Computed values

r2SCAN ΔSCF on r2SCAN+rVV10 geometries predicts that a surface Ru atom (bonded to 9 Ru, and to Cl of the adsorbate; 1.2 Å below the adsorbate-free surface's top heavy atom; one of 3 alike) beside reacted Si(nPr)Cl3 (split into C3H7ClSi (on O and Ru) and 2 × Cl (on Ru)) on Ru(0001) surface with a 1/4 ML p(2×2) oxygen adlayer in hcp hollow sites (adsorbed at a surface density of 0.99 × 10¹⁴ per cm²) (remark: its lab check passed, but had no case like this; other products may be lower) has a Ru 3d5/2 BE (vs. EF, one-point calibration to experiment) of 279.69 eV, a binding energy offset of the ruthenium 3d5/2 photoemission peak from the substrate's own peak of -0.30 eV, a Ru 3d5/2 initial-state shift vs. the substrate line of -0.24 eV and a relaxation contribution to the Ru 3d5/2 chemical shift with respect to the substrate peak of -0.06 eV.